First-principles data

1. Fe6ZnGe6 (space group P6/mmm): r2SCAN 3d orbital population per Fe atom (occupied states) 6.8, centre of gravity of the occupied Fe 3d states with respect to the Fermi energy -2.94 eV, 3d orbital population per Zn atom (occupied states) 10, centre of gravity of the occupied Zn 3d states with respect to the Fermi energy -7.81 eV, 4s orbital population per Ge atom (occupied states) 1.5, centre of gravity of the occupied Ge 4s states with respect to the Fermi energy -9.21 eV
2. barium rhodium platinum nitride (Ba<sub>2</sub>RhPtN) (space group P4/mmm): r2SCAN+rVV10 imaginary dielectric function ε<sub>2</sub> (interband only) at 3 eV 11, imaginary dielectric function ε<sub>2</sub> (interband only) at 5 eV 5.0
3. magnesium zinc sulfide (Mg<sub>3</sub>ZnS<sub>4</sub>) (space group P-43m): r2SCAN nearest-neighbour Zn–S distance 2.36 Å, nearest-neighbour Mg–S distance 2.44 Å
4. Cr<sub>2</sub>NbV<sub>3</sub>(PO<sub>4</sub>)<sub>6</sub> (space group P1): r2SCAN+U effective density of states in the valence band at 300 K 7.7e+20 cm⁻³, ΔE to next VB (same spin) 0.52 eV, depth of the opposite-spin valence-band top below the VBM 0.44 eV
5. tin antimonide (Sn<sub>3</sub>Sb<sub>4</sub>) (space group R-3m): r2SCAN+rVV10 imaginary dielectric function ε<sub>2</sub> (interband only) at 0.5 eV 140, imaginary dielectric function ε<sub>2</sub> (interband only) at 0.75 eV 181, imaginary dielectric function ε<sub>2</sub> (interband only) at 1 eV 170, imaginary dielectric function ε<sub>2</sub> (interband only) at 1.25 eV 78, imaginary dielectric function ε<sub>2</sub> (interband only) at 1.5 eV 46, imaginary dielectric function ε<sub>2</sub> (interband only) at 2 eV 22
6. Nb-Fe-Co compound Nb<sub>2</sub>FeCo<sub>3</sub> (space group P6<sub>3</sub>/mmc): r2SCAN mean net atomic charge of Nb from Bader analysis 0.92 e, mean net atomic charge of Fe from Bader analysis -0.13 e, mean net atomic charge of Co from Bader analysis -0.57 e
7. yttrium cobalt antimonide (YCo<sub>2</sub>Sb<sub>2</sub>) (space group P4/nmm): r2SCAN perceptual lightness L* 71, a* 4, b* 2, C* 4
8. Cu<sub>4</sub>GeS<sub>4</sub> (space group P2<sub>1</sub>/c): r2SCAN shifted to the HSE06 gap calculated onset energy in excess of the band gap E<sub>g</sub> 0.07 eV, direct optical absorption onset E<sub>onset</sub> at 10 μm⁻¹ 2.44 eV, direct contribution to the absorption coefficient at 589 nm 7.6 per μm, ideal solar cell efficiency for a 0.5 μm thick absorber with direct absorption only 30.9 %
9. Ca-Ir-Al compound Ca<sub>2</sub>Ir<sub>3</sub>Al<sub>9</sub> (space group C2/c): r2SCAN orbital-resolved DOS at E<sub>F</sub> for Ca 3d (eV⁻¹ per Ca atom) 0.41, orbital-resolved DOS at E<sub>F</sub> for Ir 5d (eV⁻¹ per Ir atom) 0.30, orbital-resolved DOS at E<sub>F</sub> for Al 3p (eV⁻¹ per Al atom) 0.27
10. Ti-Au-Zn compound TiAu<sub>8</sub>Zn<sub>2</sub> (space group C2/m): r2SCAN 3d orbital population per Ti atom (occupied states) 2.9, centre of gravity of the occupied Ti 3d states with respect to the Fermi energy -2.27 eV, 5d orbital population per Au atom (occupied states) 9.7, centre of gravity of the occupied Au 5d states with respect to the Fermi energy -4.97 eV, 3d orbital population per Zn atom (occupied states) 10, centre of gravity of the occupied Zn 3d states with respect to the Fermi energy -7.85 eV
11. BaZnOSe (space group Cmcm): r2SCAN principal component of the electric field gradient at the barium site 6.17 ×10²¹ V/m², EFG asymmetry (Ba) 0.84, magnitude of the Ba quadrupole coupling constant 35.2 MHz, Ba NQR frequency ν<sub>NQR</sub> (highest line) 19.6 MHz, principal component of the electric field gradient at the zinc site -1.44 ×10²¹ V/m², EFG asymmetry (Zn) 0.96
12. Sc-Mg-Ir compound Sc<sub>2</sub>MgIr<sub>2</sub> (space group Immm): r2SCAN perceptual lightness L* 75, a* 0.00, b* 2, C* 2
13. Hf-Zn-In compound Hf<sub>2</sub>Zn<sub>2</sub>In (space group P4/mbm): r2SCAN 5d orbital population per Hf atom (occupied states) 3.3, centre of gravity of the occupied Hf 5d states with respect to the Fermi energy -2.13 eV, 3d orbital population per Zn atom (occupied states) 9.9, centre of gravity of the occupied Zn 3d states with respect to the Fermi energy -7.76 eV, 5s orbital population per In atom (occupied states) 1.2, centre of gravity of the occupied In 5s states with respect to the Fermi energy -6.88 eV
14. yttrium gold zinc silicide (Y<sub>3</sub>Au<sub>2</sub>Zn<sub>2</sub>Si<sub>4</sub>) (space group Immm): r2SCAN elastic stiffness constant C<sub>11</sub> 152 GPa, elastic stiffness constant C<sub>12</sub> 60.4 GPa, elastic stiffness constant C<sub>13</sub> 54.7 GPa, elastic stiffness constant C<sub>22</sub> 199 GPa, elastic stiffness constant C<sub>23</sub> 83.3 GPa, elastic stiffness constant C<sub>33</sub> 210 GPa
15. Ba<sub>5</sub>TeS<sub>4</sub> (space group C2/m): r2SCAN+rVV10 shear modulus μ 24.3 GPa, Young's modulus 61.1 GPa, negative ratio of transverse to axial strain 0.26, density ρ 4.53 g cm⁻³, incompressibility K 42.2 GPa, universal anisotropy 1.0
16. vanadium molybdenum silicide (V<sub>6</sub>Mo<sub>5</sub>Si) (space group Immm): r2SCAN formation energy per atom -0.2 eV per atom